NbNd2KO6 (C2/m) (temperature: 300, mass of: K, mass: 156.0) was studied in Boltzmann equation in the hybrid HSE06, with K's mass set to 156, where its average κL at 300 K (HSE06 BTE, one element's mass modified) equals 3.14 W/(m K), its largest eigenvalue of the κl tensor at 300 K (Peierls–Boltzmann equation, HSE06, mass of one species rescaled) equals 3.74 W/(m K), its lattice thermal conductivity along the least conductive direction at 300 K (BTE, HSE06, atomic mass of one element changed) equals 2.71 W/(m K), its lattice thermal conductivity anisotropy ratio κ_max/κ_min at 300 K (BTE, HSE06, one element's mass changed) equals 1.38, its average κL without isotope scattering at 300 K (HSE06 BTE, one element's mass modified) equals 3.16 W/(m K) and its average phonon linewidth-to-frequency ratio at 300 K from the HSE06 Boltzmann transport equation with the mass of one element altered equals 2.75 %.
Within Boltzmann equation in the hybrid HSE06, with Ge's mass set to 24.3, Mg2SnGeN4 (Pmn21) (temperature: 300, grain: 20, mass of: Ge, mass: 24.3) is found to have an average κL at 300 K (HSE06 BTE, one element's mass modified) of 49.55 W/(m K), a largest eigenvalue of the κl tensor at 300 K (Peierls–Boltzmann equation, HSE06, mass of one species rescaled) of 55.04 W/(m K), a lattice thermal conductivity along the least conductive direction at 300 K (BTE, HSE06, atomic mass of one element changed) of 41.94 W/(m K), a lattice thermal conductivity anisotropy ratio κ_max/κ_min at 300 K (BTE, HSE06, one element's mass changed) of 1.31, an average κL without isotope scattering at 300 K (HSE06 BTE, one element's mass modified) of 54.12 W/(m K) and an average phonon linewidth-to-frequency ratio at 300 K from the HSE06 Boltzmann transport equation with the mass of one element altered of 0.37 %.
Within Boltzmann equation in the hybrid HSE06, with Te's mass set to 79, AlCuTe2 (I-42d) (temperature: 300, mass of: Te, mass: 79.0) is found to have an average κL at 300 K (HSE06 BTE, one element's mass modified) of 6.76 W/(m K), a largest eigenvalue of the κl tensor at 300 K (Peierls–Boltzmann equation, HSE06, mass of one species rescaled) of 7.06 W/(m K), a lattice thermal conductivity along the least conductive direction at 300 K (BTE, HSE06, atomic mass of one element changed) of 6.61 W/(m K), a lattice thermal conductivity anisotropy ratio κ_max/κ_min at 300 K (BTE, HSE06, one element's mass changed) of 1.07, an average κL without isotope scattering at 300 K (HSE06 BTE, one element's mass modified) of 6.82 W/(m K) and an average phonon linewidth-to-frequency ratio at 300 K from the HSE06 Boltzmann transport equation with the mass of one element altered of 1.30 %.
Within Boltzmann equation in the hybrid HSE06, with Si's mass set to 75, Y2SiTe (R-3m) (temperature: 300, mass of: Si, mass: 75.0) (remark: without scattering by electrons; metallic, and in good metals electrons carry most of the heat; the lattice part leaves out scattering by electrons, so may be too high) is found to have an average κL at 300 K (HSE06 BTE, one element's mass modified) of 12.55 W/(m K), a largest eigenvalue of the κl tensor at 300 K (Peierls–Boltzmann equation, HSE06, mass of one species rescaled) of 12.58 W/(m K), a lattice thermal conductivity along the least conductive direction at 300 K (BTE, HSE06, atomic mass of one element changed) of 12.54 W/(m K), a lattice thermal conductivity anisotropy ratio κ_max/κ_min at 300 K (BTE, HSE06, one element's mass changed) of 1.00, an average κL without isotope scattering at 300 K (HSE06 BTE, one element's mass modified) of 13.12 W/(m K) and a HSE06 phonon BTE thermal conductivity in the a direction at 300 K with a modified mass for one atomic species of 12.54 W/(m K).
BaGa2SiS6 (P1) (temperature: 300, mass of: Si, mass: 72.6) was studied in Boltzmann equation in the hybrid HSE06, with Si's mass set to 72.6, where its average κL at 300 K (HSE06 BTE, one element's mass modified) equals 0.84 W/(m K), its largest eigenvalue of the κl tensor at 300 K (Peierls–Boltzmann equation, HSE06, mass of one species rescaled) equals 0.94 W/(m K), its lattice thermal conductivity along the least conductive direction at 300 K (BTE, HSE06, atomic mass of one element changed) equals 0.76 W/(m K), its lattice thermal conductivity anisotropy ratio κ_max/κ_min at 300 K (BTE, HSE06, one element's mass changed) equals 1.24, its average κL without isotope scattering at 300 K (HSE06 BTE, one element's mass modified) equals 0.86 W/(m K) and its average phonon linewidth-to-frequency ratio at 300 K from the HSE06 Boltzmann transport equation with the mass of one element altered equals 2.80 %.
wurtzite LaN (temperature: 300, mass of: N, mass: 68.0) was studied in Boltzmann equation in the hybrid HSE06, with N's mass set to 68, where its average κL at 300 K (HSE06 BTE, one element's mass modified) equals 15.26 W/(m K), its largest eigenvalue of the κl tensor at 300 K (Peierls–Boltzmann equation, HSE06, mass of one species rescaled) equals 18.11 W/(m K), its lattice thermal conductivity along the least conductive direction at 300 K (BTE, HSE06, atomic mass of one element changed) equals 13.84 W/(m K), its lattice thermal conductivity anisotropy ratio κ_max/κ_min at 300 K (BTE, HSE06, one element's mass changed) equals 1.31, its average κL without isotope scattering at 300 K (HSE06 BTE, one element's mass modified) equals 15.27 W/(m K) and its average phonon linewidth-to-frequency ratio at 300 K from the HSE06 Boltzmann transport equation with the mass of one element altered equals 1.08 %.
VMg2O3 (P-3m1) (temperature: 300, mass of: V, mass: 24.3) was studied in Boltzmann equation in the hybrid HSE06, with V's mass set to 24.3 (remark: without scattering by spins), where its average κL at 300 K (HSE06 BTE, one element's mass modified) equals 39.64 W/(m K), its largest eigenvalue of the κl tensor at 300 K (Peierls–Boltzmann equation, HSE06, mass of one species rescaled) equals 40.82 W/(m K), its lattice thermal conductivity along the least conductive direction at 300 K (BTE, HSE06, atomic mass of one element changed) equals 39.05 W/(m K), its lattice thermal conductivity anisotropy ratio κ_max/κ_min at 300 K (BTE, HSE06, one element's mass changed) equals 1.05, its average κL without isotope scattering at 300 K (HSE06 BTE, one element's mass modified) equals 44.23 W/(m K) and its HSE06 phonon BTE thermal conductivity in the a direction at 300 K with a modified mass for one atomic species equals 39.05 W/(m K).
GaLuO3 (P63cm) (temperature: 300, mass of: Ga, mass: 114.8) was studied in Boltzmann equation in the hybrid HSE06, with Ga's mass set to 114.8, where its average κL at 300 K (HSE06 BTE, one element's mass modified) equals 13.19 W/(m K), its largest eigenvalue of the κl tensor at 300 K (Peierls–Boltzmann equation, HSE06, mass of one species rescaled) equals 15.44 W/(m K), its lattice thermal conductivity along the least conductive direction at 300 K (BTE, HSE06, atomic mass of one element changed) equals 12.06 W/(m K), its lattice thermal conductivity anisotropy ratio κ_max/κ_min at 300 K (BTE, HSE06, one element's mass changed) equals 1.28, its average κL without isotope scattering at 300 K (HSE06 BTE, one element's mass modified) equals 13.40 W/(m K) and its average phonon linewidth-to-frequency ratio at 300 K from the HSE06 Boltzmann transport equation with the mass of one element altered equals 2.20 %.
delafossite LaCuO2 (R-3m) (temperature: 300, mass of: Cu, mass: 197.0) was studied in Boltzmann equation in the hybrid HSE06, with Cu's mass set to 197, where its average κL at 300 K (HSE06 BTE, one element's mass modified) equals 14.01 W/(m K), its largest eigenvalue of the κl tensor at 300 K (Peierls–Boltzmann equation, HSE06, mass of one species rescaled) equals 20.82 W/(m K), its lattice thermal conductivity along the least conductive direction at 300 K (BTE, HSE06, atomic mass of one element changed) equals 10.61 W/(m K), its lattice thermal conductivity anisotropy ratio κ_max/κ_min at 300 K (BTE, HSE06, one element's mass changed) equals 1.96, its average κL without isotope scattering at 300 K (HSE06 BTE, one element's mass modified) equals 14.42 W/(m K) and its average phonon linewidth-to-frequency ratio at 300 K from the HSE06 Boltzmann transport equation with the mass of one element altered equals 2.69 %.